DFT results

Within DFT-r2SCAN, V3Cr3GaGe (Ia-3, No. 206) is found to have a heat of formation of -0.17 eV atom⁻¹.

Within r2SCAN+rVV10, anhydrous calcium sulfate (CaSO4) (P41212, No. 92) is found to have a magnetic moment of 0.00 μB per atom.

Within DFT-r2SCAN, CoSbTe (P2/m, No. 10) is found to have a volume per atom of 21.0 Å³ per atom.

The (210) surface of Ba2Pd (P42/mnm) was studied in DFT-r2SCAN, where its surface energy σ equals 0.51 J/m^2.

K5InSe4 (P21/m, No. 11) was studied in r2SCAN+rVV10, where its volume per atom equals 33.1 Å³ per atom.

Within DFT-r2SCAN, NiAlSi (F-43m, No. 216) is found to have an optical transmission window width above the lowest-energy plasmon of 0.00 eV, a hyperbolic bandwidth of 0.00 eV, a CIE 1976 a,b chroma of 23, a L* colour parameter of 54, an a* (CIE 1976 L*a*b*) of 9 and a b* color value (+ yellow, − blue) of -21.

Within HSE06+D3, ZrTi3O8 (I-42d) is found to have a computed band gap of 3.87 eV.

cubic hafnium molybdate (P213, No. 198) was studied in r2SCAN+rVV10, where its ρ_calc equals 4.35 g/cm³, its ΔE vs. competing phases equals 38 meV/atom and its cohesion energy equals 6.31 eV atom⁻¹.

Within DFT-r2SCAN, Sc4C3 (I-43d, No. 220) is found to have a heat of formation of -0.64 eV atom⁻¹.

MnCu3 (P4/mmm, No. 123) was studied in phonons alone in PBEsol, with the spins held in order, at 300 K, where its resistivity due to electron-phonon scattering at 300 K equals 24.15 μΩ·cm and its phonon-limited electron mean free path at 300 K equals 10.9 nm.

IrGaSi6 (R-3m) was studied in DFT-r2SCAN, where its computed band gap equals 0.00 eV.

Rb3BaYZrSb4 (P1, No. 1) was studied in DFT-r2SCAN, where its heat of formation equals -0.86 eV atom⁻¹.

Within r2SCAN+rVV10, MgMnS2 (Pmn21, No. 31) is found to have a maximum longitudinal piezoelectric stress coefficient of 0.08 C/m², a d_33,max of 6.4 pC/N, a maximum shear piezoelectric coefficient of 7.8 pC/N, a d_h of 1.7 pC/N, a minimum principal piezoelectric strain coefficient for a field along the polar axis of -3.1 pC/N and a max. clamped-film piezoelectric constant e31,f of 0.21 C/m².

Within DFT-r2SCAN, a (11-21)-oriented AlGe2Si2As surface (P3m1, No. 156) (remark: may be polar) is found to have a surface energy σ of 1.20 J/m^2.

Within DFT-r2SCAN, Mg3InH2 (P4mm, No. 99) is found to have a ρ_calc of 3.32 g/cm³, a cohesion energy of 2.15 eV atom⁻¹ and a total DOS at the Fermi energy of 0.191 per eV per atom.

Within DFT-r2SCAN, LaAlGeO5 (Pbam) is found to have a computed min. direct gap of 4.68 eV.